DFT results

Calculations on a vacancy of O in bixbyite In2O3 [Ia-3] (charge +2) with r²SCAN yield a Bader charge of O (mean over 4 atoms 3.3 Å from the defect's centre) of -1.27 e, a Bader charge of O (mean over 2 atoms 3.6 Å from the defect's centre) of -1.27 e and a Bader charge of O (one atom 3.7 Å from the defect's centre) of -1.27 e.
With HSE06-D3//r2SCAN+rVV10, we obtain for iPrOH adsorbed on Si(100)-(2×1), with one OH and one H on each dimer, and every OH on the same side of the row (adsorbed as the whole molecule, 0.85 per square nanometre) (remark: not checked against measurements) an adsorption energy (negative if bound) of -0.85 eV.
With transition-state theory on r2SCAN+rVV10, we obtain for the reaction [C2H3O2]* + TiCl4 → Cl* + [C2H3O2]TiCl3 at a full inhibitor layer of acetic acid (bound by AcOH + OH* → C2H3O2* + H2O; 3.4 per nm²), less one molecule per cell, on amorphous SiO2 film surface with an areal OH density of 4.1/nm² (at a gas pressure of 10 Pa, in a 1.45 nm² simulation cell) (remark: not checked against measurements; an unconfirmed saddle; one patch of a glass that a learned potential made; the slab has a lower form; with estimated vibrations) a log10 of the net rate per site in s⁻¹, ignoring competing reactions (150 °C) of -6.8, a log10 of the net rate per site in s⁻¹, ignoring competing reactions (250 °C) of -5.5 and a log10 of the net rate per site in s⁻¹, ignoring competing reactions (350 °C) of -4.5.
With r²SCAN, we obtain for an In atom (bonded to 5 O; 2.68 Å from the defect) at interstitial H (charge -1; as a hydroxyl; nearest metals Zn at 2.5 Å, In at 2.6 Å, In at 2.7 Å, Zn at 2.8 Å and In at 2.8 Å) in non-crystalline In-Zn oxide of metal composition In:Zn = 1:1 (remark: not checked against measurements; a learned potential made the glass; it may ionize in a larger cell; metals trap two of the electrons, and in HSE06 such forms are almost never as stable as charge +1; includes a lasting rearrangement of the glass; without the cell's charged background, about 0.2 eV higher per unit of positive charge; with the core hole its sign may differ) an initial-state In 1s binding-energy shift (relative to its element's mean in the defect-free film) of 0.46 eV and an initial-state In 1s binding-energy shift (relative to the same atom without the defect) of -0.20 eV.